{"formula": "C50H48N6Se2", "sg": "P-1", "xc": "LDA", "remark": "doubtful: it includes the strain energy of another functional's geometry", "E_f [eV per atom]": 0.00}
{"formula": "C8H16N2O8S2", "sg": "P-1", "case": "-0.5% [001] uniaxial strain", "xc": "HSE06+D3", "conduction-band effective mass [m0]": 3.76}